First-principles data

Crystal  Case  Method  Remark  ¹¹⁵In quadrupole coupling C_Q (eQV_zz/h) [MHz]  Electric-field-gradient (EFG) asymmetry η
low-density amorphous structure of InGaZnO4 at 4.75 grams per cubic centimetre  In atom (bonded to 5 O at 2.09 to 2.24 Å), melt-quench model no. 2, without defects  DFT (r2SCAN)  such values missed their lab check, which had only other elements; a learned potential made the glass  71  0.65